When orthorhombic TiZrGeSi3 (space group C222) is calculated with r²SCAN, the average volume per atom is 15.8 A^3/atom.
When Ta-site Ti (Ti(Ta)) in WC-type tantalum carbide (space group P-6m2) (1 in 18) is calculated with LDA, the cell length a is 3.002 Å, the lattice parameter c is 2.834 Å, the average nearest-neighbor distance at the 6-coordinate dopant site is 2.239 Å and the relative change in volume per atom is -0.349 %.
We ran PBEsol on the (010) surface of AgGaSeTe (space group Cc) (12.9 Å film) and found that its ⟨dNN⟩ is 2.522 Å, its height difference between the highest and lowest nuclei in the film is 11.96 Å and its minimum distance between any two atoms is 2.412 Å.
We ran PBE+D3(BJ) on Se-site I (I(Se)) (next to 2 Sn and 1 Zr) in monoclinic zirconium tin selenide (ZrSnSe4) (space group P2/m) (1 in 16) and found that its substitutional energy is -0.68 eV.